Calculated properties

An O atom (bonded to 2 In and 1 Ga; 3.66 Å from the defect) at an O vacancy holding one H (charge -1; as H on metal; the missing O was bonded to 1 In, 1 Ga and 1 Zn; nearest metals In at 2.0 Å, Zn at 2.0 Å, Ga at 2.0 Å, Ga at 3.0 Å and Zn at 3.7 Å) in reduced-density amorphous InGaZnO4 (ρ = 4.75 g cm⁻³) was studied in r²SCAN (remark: such values missed their lab check; a learned potential made the glass; it may ionize in a larger cell; metals trap two of the electrons, and in HSE06 such forms are almost never as stable as charge +1), where its electric quadrupole coupling constant C_Q of the O-17 nucleus equals 5.62 MHz and its electric field gradient asymmetry parameter equals 0.25.
Cu_i-C_O in alpha-quartz silicon(IV) oxide in P3221 (charge +1, spin 1, about C1 symmetry, nucleus: Cu with 1 C at 1.90 Å and 3 O at 2.05 to 2.11 Å, part of the defect, 1.9 Å from the atom with the most spin) was studied in HSE06 (remark: transition-metal guests' couplings missed their lab check; the ground state is unsure; much of the isotropic part may be the PAW potential's error; the orbital term is left out, and may be large), where its isotropic ⁶³Cu HFCC equals 225 MHz.